{"formula": "cubic Laves phase ScIr2", "case": "point defect Pt_Ir, dopant: Pt, 6.25%", "xc": "DFT (PBE)", "density of states within about 0.4 eV of the Fermi level [states/eV per atom]": 0.774}
{"formula": "orthorhombic TiSnS4 (titanium tin sulfide)", "sg": "#74", "case": "(1 1 0) surface plane, slab thickness = 7.5 Å", "xc": "HSE03", "electron affinity [eV]": 5.3}
{"formula": "HfNBr", "sg": "Pmmn", "case": "sheet, 2 layers", "xc": "r2SCAN+rVV10", "ionization potential [eV]": 6.4}
{"formula": "PtNi3Si4", "sg": "R3", "xc": "DFT (PBEsol)", "density of states within about 0.4 eV of the Fermi level [states/eV per atom]": 0.401}
{"formula": "tetragonal Zn4ZrP2As2", "sg": "#123", "xc": "DFT (PBE)", "density of states within about 0.4 eV of the Fermi level [states/eV per atom]": 0.167}
{"formula": "triclinic In4AlGa3P4As4", "sg": "#1", "xc": "DFT (PBEsol)", "electron effective mass [m_e]": 0.05}
{"formula": "hexagonal TaNb3N4 (tantalum niobium nitride)", "sg": "#187", "case": "(11-20) surface plane, slab thickness = 5.9 Å", "xc": "r2SCAN meta-GGA", "work function [eV]": 3.9}
{"formula": "tetragonal BaSrTiO4 (barium strontium titanium oxide)", "sg": "#107", "case": "(1 0 0) surface plane, slab thickness = 5.9 Å", "xc": "DFT (PBEsol)", "electron affinity [eV]": 1.9}
{"formula": "(1 0 1)-oriented tetragonal intermetallic SrCa surface", "sg": "#123", "case": "slab thickness = 13.4 Å", "xc": "SCAN", "remark": "doubtful: it includes the strain energy of another functional's geometry", "surface energy [J/m2]": 0.5}
{"formula": "(0 0 1)-oriented orthorhombic intermetallic TiAl4 surface", "sg": "#71", "case": "slab thickness = 21.1 Å", "xc": "revPBE", "remark": "doubtful: it includes the strain energy of another functional's geometry", "surface energy [J/m2]": 1.2}
{"formula": "hexagonal SrAlGe (strontium aluminum germanide)", "sg": "#187", "case": "(11-20) surface plane, slab thickness = 8.7 Å", "xc": "DFT-LDA", "density of states within about 0.2 eV of the Fermi level [states/eV per atom]": 0.524}
{"formula": "monoclinic TaNbN2 (tantalum niobium nitride)", "sg": "#8", "xc": "DFT (PBE)", "lattice constant a [Å]": 7.723, "lattice constant b [Å]": 2.956, "lattice constant c [Å]": 7.723}
{"formula": "(0 1 0)-oriented orthorhombic intermetallic PdAuSn8 surface", "sg": "#21", "case": "slab thickness = 17.3 Å", "xc": "PET-OMat-S (machine-learned potential)", "surface energy [J/m2]": 0.3}
{"formula": "VIrO4", "sg": "Cmmm", "case": "(100) surface, 12.6 Å film", "xc": "DFT-LDA", "calculated band gap [eV]": 0.0}
{"formula": "CaSeO4", "sg": "I41/a", "case": "(001) surface, 5.8 Å film", "xc": "DFT (PBEsol)", "calculated smallest direct gap [eV]": 3.684}
{"formula": "Pb4HfZr3S12", "sg": "Pm", "xc": "DFT-LDA", "volume [Å³/atom]": 22}
{"formula": "Cu", "sg": "Fm-3m", "case": "(001) surface, 19.6 Å film", "xc": "DFT (PBEsol)", "surface energy [J/m2]": 1.8, "observed": "Cu (Fm-3m): mean surface energy = 1.7 J/m² (approximate, solid-vapour)"}
{"formula": "hcp Ru", "sg": "P63/mmc", "case": "neutral C interstitial, 36-atom cell, from the pure elements", "xc": "PET-OMat-S (machine-learned potential)", "formation energy [eV]": 1.8}
{"formula": "Ge2Si3", "sg": "C2/m", "case": "(110) surface, 7.7 Å film, hydrogen-capped", "xc": "DFT (PBEsol)", "distance between the film's outermost nuclei other than H [Å]": 7.373, "shortest distance between two atoms other than H [Å]": 2.345}
{"formula": "monoclinic MoReS4 (molybdenum rhenium sulfide)", "sg": "#8", "case": "2D sheet, thickness of 2 layers", "xc": "optB88-vdW", "density of states within about 0.2 eV of the Fermi level [states/eV per atom]": 0.520}
{"formula": "Rh", "sg": "Fm-3m", "case": "(111) surface, 10.9 Å film", "xc": "DFT-LDA", "remark": "doubtful: the k-mesh, or the interpolation on it, may be too coarse", "density of states within about 0.2 eV of the Fermi level [states/eV per atom]": 1.531}
{"formula": "Mo", "sg": "Im-3m", "case": "W substituting for Mo, 6.25% W", "xc": "DFT (PBEsol)", "density of states within about 0.4 eV of the Fermi level [states/eV per atom]": 0.642}
{"formula": "(1 1 0)-oriented zinc-blende GaN surface", "case": "slab thickness = 15.9 Å", "xc": "DFT (PBE)", "electron affinity [eV]": 4.0, "observed": "GaN (P63mc): electron affinity = 4.1 eV (n-type)"}
{"formula": "(11-20)-oriented rhombohedral Hf2CN surface", "sg": "#166", "case": "slab thickness = 4.8 Å", "xc": "DFT (PBEsol)", "work function [eV]": 3.6}